Computed values

formula & space group & method & result \\
\hline
monoclinic CuMgMn$_{3}$O$_{8}$ & Cm & DFT-HSE06 & largest magnitude of the magnetisation integrated over one Mn-centred atomic sphere 2.67 μB; largest magnitude of the magnetisation integrated over one Cu-centred atomic sphere 0.73 μB; largest magnitude of the magnetisation integrated over one O-centred atomic sphere 0.12 μB \\
tetragonal MnScWO$_{6}$ & P4$_{2}$nm & DFT-HSE06 & largest magnitude of the magnetisation integrated over one Mn-centred atomic sphere 3.37 μB \\
monoclinic Bi$_{2}$NiHfO$_{6}$ & P2$_{1}$/c & DFT-HSE06 & largest magnitude of the magnetisation integrated over one Ni-centred atomic sphere 1.73 μB \\
A-site-ordered perovskite BaLaCo$_{2}$O$_{6}$ & P4/mmm & DFT-HSE06 & largest magnitude of the magnetisation integrated over one Co-centred atomic sphere 2.82 μB \\
triclinic In$_{2}$Cr$_{3}$F$_{8}$ & P$\bar{1}$ & DFT-HSE06 & largest magnitude of the magnetisation integrated over one Cr-centred atomic sphere 3.15 μB \\
Fe3(P2O7)2 & P21/c & DFT-HSE06 & largest magnitude of the magnetisation integrated over one Fe-centred atomic sphere 4.03 μB \\
orthorhombic Rb$_{4}$U$_{3}$O$_{10}$ & Cmmm & DFT-HSE06 & largest magnitude of the magnetisation integrated over one U-centred atomic sphere 0.90 μB \\
monoclinic CoTi$_{2}$O$_{5}$ & C2/c & DFT-HSE06 & largest magnitude of the magnetisation integrated over one Co-centred atomic sphere 2.63 μB \\
triclinic Mg$_{4}$FeO$_{5}$ & P$\bar{1}$ & DFT-HSE06 & largest magnitude of the magnetisation integrated over one Fe-centred atomic sphere 3.44 μB \\
monoclinic Na$_{5}$LiFe$_{2}$(CO$_{3}$)$_{2}$(PO$_{4}$)$_{2}$ & Pm & DFT-HSE06 & largest magnitude of the magnetisation integrated over one Fe-centred atomic sphere 3.43 μB \\
monoclinic Li$_{4}$NiFeO$_{6}$ & C2 & DFT-HSE06 & largest magnitude of the magnetisation integrated over one Fe-centred atomic sphere 1.82 μB \\
Rb3CrF6 & Fm-3m & DFT-HSE06 & largest magnitude of the magnetisation integrated over one Cr-centred atomic sphere 2.43 μB \\